DFT results

r2SCAN with HSE06 band edges gives Se vacancy in Ag2BiSbSe4 [Imma] (site 8h at 0 0.0 0.25) (remark: further charges may be stable) a (2+/0) defect level above the top of the valence band of 0.13 eV and a (2+/0) defect level below the bottom of the conduction band of 0.53 eV.
r2SCAN+rVV10 with HSE06 band edges predicts that Mg on Ga's site in In7GaP8 [F-43m] has a (0/-) defect level above the top of the valence band of 0.05 eV and a (0/-) defect level below the bottom of the conduction band of 1.36 eV.
HSE06 predicts that substitutional nitrogen on the oxygen site in calcite-type scandium orthoborate (remark: further charges may be stable) has a (3+/2+) defect level above the top of the valence band of 1.47 eV, a (3+/2+) defect level below the bottom of the conduction band of 4.83 eV, a (2+/+) defect level above the top of the valence band of 1.64 eV, a (2+/+) defect level below the bottom of the conduction band of 4.66 eV, a (+/0) defect level above the top of the valence band of 1.81 eV and a (+/0) defect level below the bottom of the conduction band of 4.49 eV.
r2SCAN with HSE06 band edges gives substitutional carbon on the phosphorus site in ordered GaAs₀.₂₅P₀.₇₅ [P4̄3m] a (0/-) defect level above the top of the valence band of 0.05 eV and a (0/-) defect level below the bottom of the conduction band of 1.89 eV.
r2SCAN with HSE06 band edges gives substitutional chlorine on the sulfur site in Cd₄BeS₅ (cadmium beryllium sulfide) [I4̄] (2c site (0, 0.5, 0.25)) a (+/0) defect level above the top of the valence band of 2.56 eV and a (+/0) defect level below the bottom of the conduction band of 0.03 eV.
r2SCAN with HSE06 band edges gives a calcium monovacancy in wollastonite-2M (monocalcium silicate) (at (0.03, 0.12, 0.25) on a 4e lattice site) a (2+/+) defect level above the top of the valence band of 0.83 eV, a (2+/+) defect level below the bottom of the conduction band of 5.88 eV, a (-/2-) defect level above the top of the valence band of 2.51 eV and a (-/2-) defect level below the bottom of the conduction band of 4.20 eV.
r2SCAN with HSE06 band edges predicts that interstitial Ga in Ga4TiO8 [C2/m] (remark: further charges may be stable) has a (3+/+) defect level above the top of the valence band of 3.16 eV and a (3+/+) defect level below the bottom of the conduction band of 1.10 eV.
HSE06 gives a tellurium monovacancy in Sn₂As₂Te₅ [P3̄m1] (Wyckoff position 2d (1/3, 2/3, 0.42)) (remark: further charges may be stable) a (2+/0) defect level above the top of the valence band of 0.15 eV and a (2+/0) defect level below the bottom of the conduction band of 0.15 eV.
HSE06 gives substitutional aluminum on the zirconium site in Cu₄Zr₇S₁₆ (copper zirconium sulfide) [R3m] (position 3a, x/a = 0, y/b = 0, z/c = 0.81) a (+/-) defect level above the top of the valence band of 0.13 eV and a (+/-) defect level below the bottom of the conduction band of 0.96 eV.
r2SCAN+rVV10 with HSE06 band edges predicts that interstitial H in AgZnGaTe3 [Cm] has a (+/-) defect level above the top of the valence band of 0.49 eV and a (+/-) defect level below the bottom of the conduction band of 0.48 eV.
r2SCAN with HSE06 band edges gives substitutional chromium on the tin site in copper magnesium tin selenide [I4̄] (remark: further charges may be stable) a (0/-) defect level above the top of the valence band of 0.96 eV and a (0/-) defect level below the bottom of the conduction band of 0.01 eV.
HSE06 gives Cd vacancy in CdZnSe2 [R3m] (remark: further charges may be stable) a (2+/0) defect level above the top of the valence band of 0.29 eV, a (2+/0) defect level below the bottom of the conduction band of 1.43 eV, a (0/-) defect level above the top of the valence band of 0.51 eV, a (0/-) defect level below the bottom of the conduction band of 1.21 eV, a (-/2-) defect level above the top of the valence band of 0.76 eV and a (-/2-) defect level below the bottom of the conduction band of 0.97 eV.